TaNb3P4 [Cm] / r2SCAN meta-GGA / formation energy: -0.8 eV per atom
InAu3Sb [Pmmn] / PET-MAD-S 1.6 (machine-learned potential) / formation energy: -0.1 eV per atom
hexagonal YGaO3 [P63cm] / HSE06 hybrid DFT / formation energy: -2.9 eV per atom
La4AlInO [I4mm] / HSE06 hybrid DFT / formation energy: -1.1 eV per atom
B5As3Sb2 [C2] / HSE06 hybrid DFT (remark: doubtful: it includes the strain energy of another functional's geometry) / formation energy: 0.1 eV per atom
Co2AgCu [R-3m, #166] / r2SCAN meta-GGA / formation energy: 0.3 eV per atom
RbSnCl3 [P21/m, #11] / PET-OMAD-S (machine-learned potential) / formation energy: -1.4 eV per atom
BaSrZrMnO6 [F-43m, #216] / GGA-PBEsol (remark: not the ground state) / formation energy: -2.9 eV per atom
SrAuBi2 [P4/nmm, #129] / MACE-MPA-0 (machine-learned potential) / formation energy: -0.5 eV per atom
KSnFI2 [P21/m] / TM (remark: doubtful: it includes the strain energy of another functional's geometry) / formation energy: -1.6 eV per atom
Zr3TiSe4 [Fdd2] / PET-MAD-S 1.6 (machine-learned potential) / formation energy: -1.4 eV per atom
LaGaTeSe [Pm, #6] / GGA-PBEsol / formation energy: -1.2 eV per atom
Ti9Zn3C2N [P-3m1, #164] / r2SCAN meta-GGA / formation energy: -0.7 eV per atom
CsLiI2 [P4/nmm] / rev-vdW-DF2 / formation energy: -1.7 eV per atom
Nb3MoRu [Cmcm, #63] / HSE06 hybrid DFT (remark: doubtful: it includes the strain energy of another functional's geometry) / formation energy: -0.3 eV per atom
La2Ta4SiGe3C2 [I4mm] / PET-MAD-S 1.6 (machine-learned potential) / formation energy: -0.7 eV per atom
Zn3S2Te [P63mc, #186] / MACE-MPA-0 (machine-learned potential) / formation energy: -0.6 eV per atom
MgZr2 [C2/m, #12] / r²SCAN+SOC (remark: doubtful: it includes the strain energy of another functional's geometry) / formation energy: 0.0 eV per atom
SrMgGe3 [Cmcm, #63] / PET-MAD-S 1.6 (machine-learned potential) / formation energy: -0.4 eV per atom
Rh6CoNiAl8 [I4/mmm, #139] / GGA-PBEsol / formation energy: -1.0 eV per atom
Cr2RhN [R3m, #160] / MACE-MPA-0 (machine-learned potential) / formation energy: -0.3 eV per atom
SrNb2O6 [P-31m, #162] / GGA-PBEsol / formation energy: -2.9 eV per atom
YRuSn2 [Cmcm, #63] / r2SCAN meta-GGA / formation energy: -0.6 eV per atom
LaCuS2 [P3m1, #156] / PBEsol+D3(BJ) (remark: doubtful: it includes the strain energy of another functional's geometry) / formation energy: -1.4 eV per atom